DFT results

Crystal, Symmetry, Theory, Density [g cm⁻³], ΔE vs. competing phases [meV/atom], E_coh per atom [eV/atom], DOS at E_F [per eV per atom]
Pd₃Hg₅Te, "P4̄m2, tetragonal", r2SCAN+rVV10, 12.06, 58, 2.33, 0.34